Simulation summary

YNi4Si (No. 65) | r2SCAN | density of states at the Fermi level: 0.59 per eV per atom
Nb8Ni2PdSb4 (I-42m) | r2SCAN | density of states at the Fermi level: 0.69 per eV per atom
FeNi5 (No. 65) | r2SCAN | density of states at the Fermi level: 0.61 per eV per atom
TaNb6Sb (Amm2) | r2SCAN | density of states at the Fermi level: 0.74 per eV per atom
Y2Mg2Cu3 (C2/m) | r2SCAN | density of states at the Fermi level: 0.50 per eV per atom
U2Re3Si5 (No. 128) | r2SCAN | density of states at the Fermi level: 0.63 per eV per atom
V3Si2 (No. 127) | r2SCAN | density of states at the Fermi level: 0.59 per eV per atom
TiNbTe4 (No. 10) | r2SCAN+rVV10 | density of states at the Fermi level: 0.59 per eV per atom
SrLa3Ni (No. 221) | r2SCAN | density of states at the Fermi level: 1.50 per eV per atom
Ti13Rh8Al9 (No. 160) | r2SCAN | density of states at the Fermi level: 0.21 per eV per atom
Ca2Pt3Al9 (Cmcm) | r2SCAN | density of states at the Fermi level: 0.15 per eV per atom
SrCo2Si2 (No. 70) | r2SCAN | density of states at the Fermi level: 0.44 per eV per atom